{"formula": "BaAg2CrSe4", "sg": "I222, #23", "xc": "r2SCAN+rVV10", "average net Bader charge per Ag atom [e]": 0.30, "average net Bader charge per Ba atom [e]": 1.48, "average net Bader charge per Cr atom [e]": 1.22, "average net Bader charge per Se atom [e]": -0.82}
{"formula": "Cu2MnGeTe2S2", "sg": "C2, #5", "xc": "DFT (r2SCAN)", "average net Bader charge per Cu atom [e]": 0.40, "average net Bader charge per Mn atom [e]": 1.09, "average net Bader charge per Ge atom [e]": 0.85, "average net Bader charge per Te atom [e]": -0.45, "average net Bader charge per S atom [e]": -0.92}
{"formula": "Au2AlSn", "sg": "P2_1/m, #11", "xc": "DFT (r2SCAN)", "average net Bader charge per Au atom [e]": -1.27, "average net Bader charge per Al atom [e]": 1.87, "average net Bader charge per Sn atom [e]": 0.66}
{"formula": "BaRhBiAs", "sg": "P4/nmm, #129", "xc": "r2SCAN+rVV10", "average net Bader charge per Ba atom [e]": 1.27, "average net Bader charge per Rh atom [e]": -0.31, "average net Bader charge per Bi atom [e]": -0.52, "average net Bader charge per As atom [e]": -0.45}
{"formula": "MnFeO4", "sg": "P2/c, #13", "xc": "r2SCAN+U", "average net Bader charge per Mn atom [e]": 2.04, "average net Bader charge per Fe atom [e]": 2.02, "average net Bader charge per O atom [e]": -1.01}
{"formula": "CaYNiS3", "sg": "Cmcm", "xc": "DFT (r2SCAN)", "average net Bader charge per Ca atom [e]": 1.54, "average net Bader charge per Y atom [e]": 1.97, "average net Bader charge per Ni atom [e]": 0.38, "average net Bader charge per S atom [e]": -1.29}
{"formula": "YTiNi", "sg": "P4/nmm", "xc": "DFT (r2SCAN)", "average net Bader charge per Y atom [e]": 1.37, "average net Bader charge per Ti atom [e]": 1.05, "average net Bader charge per Ni atom [e]": -2.43}
{"formula": "CaLa3Ga4", "sg": "P4/mmm", "xc": "DFT (r2SCAN)", "average net Bader charge per Ca atom [e]": 1.31, "average net Bader charge per La atom [e]": 1.20, "average net Bader charge per Ga atom [e]": -1.23}
{"formula": "LaPdAlN", "sg": "P4/nmm, #129", "xc": "DFT (r2SCAN)", "average net Bader charge per La atom [e]": 1.74, "average net Bader charge per Pd atom [e]": -1.63, "average net Bader charge per Al atom [e]": 1.94, "average net Bader charge per N atom [e]": -2.05}
{"formula": "Sr6Au2NS", "sg": "P21/c", "xc": "r2SCAN+rVV10", "average net Bader charge per Sr atom [e]": 1.29, "average net Bader charge per Au atom [e]": -2.06, "average net Bader charge per N atom [e]": -2.05, "average net Bader charge per S atom [e]": -1.60}
{"formula": "AgTaO3", "sg": "R-3", "xc": "DFT (r2SCAN)", "average net Bader charge per Ag atom [e]": 0.74, "average net Bader charge per Ta atom [e]": 2.97, "average net Bader charge per O atom [e]": -1.24}
{"formula": "Fe5Ni7", "sg": "C2/m", "xc": "DFT (r2SCAN)", "average net Bader charge per Fe atom [e]": 0.31, "average net Bader charge per Ni atom [e]": -0.22}
{"formula": "U3Pt3Sn4", "sg": "I-43d, #220", "xc": "DFT (r2SCAN)", "average net Bader charge per U atom [e]": 1.57, "average net Bader charge per Pt atom [e]": -1.59, "average net Bader charge per Sn atom [e]": 0.01}
{"formula": "Rh2CuAl8", "sg": "C2/m, #12", "xc": "DFT (r2SCAN)", "average net Bader charge per Rh atom [e]": -4.21, "average net Bader charge per Cu atom [e]": -1.61, "average net Bader charge per Al atom [e]": 1.30}
{"formula": "CsAg7S4", "sg": "P4/n, #85", "xc": "DFT (r2SCAN)", "average net Bader charge per Cs atom [e]": 0.82, "average net Bader charge per Ag atom [e]": 0.33, "average net Bader charge per S atom [e]": -0.79}
{"formula": "YAuSnTe3", "sg": "Pnma, #62", "xc": "r2SCAN+rVV10", "average net Bader charge per Y atom [e]": 1.84, "average net Bader charge per Au atom [e]": -0.49, "average net Bader charge per Sn atom [e]": 0.80, "average net Bader charge per Te atom [e]": -0.72}
{"formula": "Ir4PdGa5", "sg": "P4/mmm, #123", "xc": "DFT (r2SCAN)", "average net Bader charge per Ir atom [e]": -0.90, "average net Bader charge per Pd atom [e]": -0.50, "average net Bader charge per Ga atom [e]": 0.82}
{"formula": "SrCuAs2O7", "sg": "P21/c", "xc": "r2SCAN+U", "average net Bader charge per Sr atom [e]": 1.71, "average net Bader charge per Cu atom [e]": 1.28, "average net Bader charge per As atom [e]": 2.82, "average net Bader charge per O atom [e]": -1.23}
{"formula": "Li2CN2", "sg": "I4/mmm, #139", "xc": "DFT (r2SCAN)", "average net Bader charge per Li atom [e]": 0.89, "average net Bader charge per C atom [e]": 1.75, "average net Bader charge per N atom [e]": -1.76}
{"formula": "Rb2Sn2SbAs", "sg": "P3m1, #156", "xc": "r2SCAN+rVV10", "average net Bader charge per Rb atom [e]": 0.72, "average net Bader charge per Sn atom [e]": 0.12, "average net Bader charge per Sb atom [e]": -0.71, "average net Bader charge per As atom [e]": -0.97}
{"formula": "C14H26CdN2O14S2", "sg": "P-1", "xc": "r2SCAN+rVV10", "average net Bader charge per N atom [e]": -0.86, "average net Bader charge per H atom [e]": 0.42, "average net Bader charge per Cd atom [e]": 1.44, "average net Bader charge per C atom [e]": 0.07, "average net Bader charge per O atom [e]": -1.32, "average net Bader charge per S atom [e]": 3.38}
{"formula": "KTlSeO4", "sg": "Cmcm", "xc": "DFT (r2SCAN)", "average net Bader charge per K atom [e]": 0.89, "average net Bader charge per Tl atom [e]": 0.82, "average net Bader charge per Se atom [e]": 2.93, "average net Bader charge per O atom [e]": -1.16}
{"formula": "Sr3Au4Zn7", "sg": "C2/m, #12", "xc": "DFT (r2SCAN)", "average net Bader charge per Sr atom [e]": 1.40, "average net Bader charge per Au atom [e]": -1.15, "average net Bader charge per Zn atom [e]": 0.05}
{"formula": "Rh4PdPt8", "sg": "C2/m, #12", "xc": "DFT (r2SCAN)", "average net Bader charge per Rh atom [e]": 0.26, "average net Bader charge per Pd atom [e]": 0.09, "average net Bader charge per Pt atom [e]": -0.14}
{"formula": "Hf3C2N", "sg": "P-3m1, #164", "xc": "DFT (r2SCAN)", "average net Bader charge per Hf atom [e]": 2.09, "average net Bader charge per C atom [e]": -2.17, "average net Bader charge per N atom [e]": -1.92}
{"formula": "Pd3Bi4", "sg": "C2/m, #12", "xc": "DFT (r2SCAN)", "average net Bader charge per Pd atom [e]": -0.43, "average net Bader charge per Bi atom [e]": 0.33}
{"formula": "Hf2Pt9Sn", "sg": "P4/mmm, #123", "xc": "DFT (r2SCAN)", "average net Bader charge per Hf atom [e]": 2.01, "average net Bader charge per Pt atom [e]": -0.58, "average net Bader charge per Sn atom [e]": 1.18}
{"formula": "WCoP", "sg": "P-62m, #189", "xc": "DFT (r2SCAN)", "average net Bader charge per W atom [e]": 0.89, "average net Bader charge per Co atom [e]": -0.03, "average net Bader charge per P atom [e]": -0.86}
{"formula": "SrRh2Sn4", "sg": "Pnma, #62", "xc": "DFT (r2SCAN)", "average net Bader charge per Sr atom [e]": 1.30, "average net Bader charge per Rh atom [e]": -1.02, "average net Bader charge per Sn atom [e]": 0.19}
{"formula": "Zn2GaCr3Se8", "sg": "R-3m, #166", "xc": "DFT (r2SCAN)", "average net Bader charge per Zn atom [e]": 0.84, "average net Bader charge per Ga atom [e]": 1.17, "average net Bader charge per Cr atom [e]": 1.29, "average net Bader charge per Se atom [e]": -0.84}
{"formula": "Hf2NiPd", "sg": "C2/m", "xc": "DFT (r2SCAN)", "average net Bader charge per Hf atom [e]": 1.57, "average net Bader charge per Ni atom [e]": -1.58, "average net Bader charge per Pd atom [e]": -1.56}
{"formula": "La2MgBi5", "sg": "Cmmm, #65", "xc": "r2SCAN+rVV10", "average net Bader charge per La atom [e]": 1.42, "average net Bader charge per Mg atom [e]": 1.36, "average net Bader charge per Bi atom [e]": -0.84}